We ran r2SCAN on MgCd4HgSe3S3 (Cm, no. 8) and found that its direction-averaged hole mass m_h (harmonic mean) is 0.337 m_0 and its ΔE_mix vs. Cm MgCd4HgSe6 and Cm MgCd4HgS6 is 9.637 meV atom⁻¹.
When SrCaH4 (Pmc21) is calculated with LDA, the direction-averaged hole mass m_h (harmonic mean) is 2.671 m_0.
We ran revPBE on LaYGeI2 (R3m, no. 160) (remark: doubtful: the gap is so narrow that the bands may be inverted) and found that its direction-averaged hole mass m_h (harmonic mean) is 0.611 m_0.
When a sheet of Ga8Se5Te3 is calculated with MS2, the direction-averaged hole mass m_h (harmonic mean) is 2.529 m_0.